Simulation summary

| Compound | Symmetry | Functional | Theoretical single-layer band gap [eV] |
|---|---|---|---|
| Al2 Br8 Ra1 | P2/c, monoclinic | hybrid DFT (HSE06) | 5.67 |